r2SCAN+U+rVV10 predicts that CsCaTiCl6 (space group C2) has a VBM offset between the two spin channels of 1.90 eV and an energy of the other spin channel's band edge above the conduction band minimum of 0.64 eV.